Simulation summary

- Ga₀.₅₁In₀.₃Al₀.₁₁Sn₀.₀₈O₁.₅₄ glass: r2SCAN with HSE06's shift (remark: a learned potential made the glass) refractive index at 633 nm 1.958